{"formula": "Zr2Ti3Cr", "sg": "R-3m", "xc": "GGA-PBEsol", "average DOS within approximately ±0.2 eV of the Fermi level [states/eV per atom]": 1.278, "spin polarisation in the vicinity of the Fermi level [%]": -16.36, "maximum site-projected spin moment [μB]": 1.075}
{"formula": "ReUB3", "sg": "No. 194", "xc": "LDA+SOC", "average DOS within approximately ±0.2 eV of the Fermi level [states/eV per atom]": 0.792}
{"formula": "Al4PtRh3", "sg": "No. 47", "xc": "DFT-LDA", "average DOS within approximately ±0.2 eV of the Fermi level [states/eV per atom]": 0.264}
{"formula": "AgPdHf", "sg": "No. 107", "xc": "r²SCAN", "average DOS within approximately ±0.2 eV of the Fermi level [states/eV per atom]": 0.342, "average Fermi velocity [10⁵ m/s]": 5.674}
{"formula": "ScHf2As", "sg": "Cmcm", "xc": "DFT-LDA", "average DOS within approximately ±0.2 eV of the Fermi level [states/eV per atom]": 0.934}
{"formula": "PtZrSe2Te2", "sg": "No. 164", "xc": "r²SCAN", "average DOS within approximately ±0.2 eV of the Fermi level [states/eV per atom]": 0.196}
{"formula": "VHf2TaSi4", "sg": "Pmmm", "xc": "GGA-PBEsol", "average DOS within approximately ±0.2 eV of the Fermi level [states/eV per atom]": 0.515}
{"formula": "Nb5Se4", "sg": "No. 87", "case": "biaxially strained by +3% in the (110) plane", "xc": "GFN1-xTB (tight binding)", "average DOS within approximately ±0.2 eV of the Fermi level [states/eV per atom]": 1.731}
{"formula": "Zr5TeS3", "sg": "No. 8", "xc": "SCAN+rVV10", "average DOS within approximately ±0.2 eV of the Fermi level [states/eV per atom]": 0.616}
{"formula": "CoPtRu2Si5", "sg": "P3m1", "case": "on the lattice of CoPtNi2Si5", "xc": "OFR2", "average DOS within approximately ±0.2 eV of the Fermi level [states/eV per atom]": 0.549}
{"formula": "Mg2Y6N", "sg": "Fm-3m", "xc": "r²SCAN", "average DOS within approximately ±0.2 eV of the Fermi level [states/eV per atom]": 0.786}
{"formula": "InBa2SbP", "sg": "No. 11", "xc": "r²SCAN", "average DOS within approximately ±0.2 eV of the Fermi level [states/eV per atom]": 0.449}
{"formula": "InIr7", "sg": "No. 225", "xc": "r²SCAN", "remark": "doubtful", "average DOS within approximately ±0.2 eV of the Fermi level [states/eV per atom]": 0.710}
{"formula": "UAl2", "sg": "Fd-3m", "xc": "WC", "average DOS within approximately ±0.2 eV of the Fermi level [states/eV per atom]": 1.732, "spin polarisation in the vicinity of the Fermi level [%]": 32.09, "maximum site-projected spin moment [μB]": 1.893}
{"formula": "CrNb6", "sg": "No. 12", "xc": "TM", "average DOS within approximately ±0.2 eV of the Fermi level [states/eV per atom]": 1.266}
{"formula": "Cd2Zn4NiMn", "sg": "No. 123", "xc": "DFT-LDA", "average DOS within approximately ±0.2 eV of the Fermi level [states/eV per atom]": 0.407, "spin polarisation in the vicinity of the Fermi level [%]": -12.68, "maximum site-projected spin moment [μB]": 2.950}
{"formula": "TiV3In2C2", "sg": "P3m1", "xc": "r²SCAN", "average DOS within approximately ±0.2 eV of the Fermi level [states/eV per atom]": 0.606}
{"formula": "Pd3MoSi2", "sg": "No. 123", "xc": "r2SCAN-L", "average DOS within approximately ±0.2 eV of the Fermi level [states/eV per atom]": 0.641}
{"formula": "Zr2GeP3", "sg": "No. 115", "xc": "r²SCAN", "average DOS within approximately ±0.2 eV of the Fermi level [states/eV per atom]": 0.297}
{"formula": "Ir4W", "sg": "No. 87", "case": "at the lattice parameters of WAu4", "xc": "r2SCAN+rVV10", "average DOS within approximately ±0.2 eV of the Fermi level [states/eV per atom]": 0.958}
{"formula": "Ga3Mn2", "sg": "No. 164", "case": "biaxially strained by -3.6% in the (0001) plane, cell otherwise fixed", "xc": "MS2", "average DOS within approximately ±0.2 eV of the Fermi level [states/eV per atom]": 0.599, "spin polarisation in the vicinity of the Fermi level [%]": 29.27, "maximum site-projected spin moment [μB]": 1.706}
{"formula": "NiPt2Hf", "sg": "No. 139", "xc": "rev-vdW-DF2", "average DOS within approximately ±0.2 eV of the Fermi level [states/eV per atom]": 0.546, "average Fermi velocity [10⁵ m/s]": 3.553}
{"formula": "Cd2Co2Ir2ZrHf", "sg": "No. 115", "case": "at the lattice parameters of HfZrIr2Co2In2", "xc": "HSE", "average DOS within approximately ±0.2 eV of the Fermi level [states/eV per atom]": 0.134}
{"formula": "Li3PtNb2", "sg": "No. 25", "xc": "vdW-DF-cx", "average DOS within approximately ±0.2 eV of the Fermi level [states/eV per atom]": 0.605}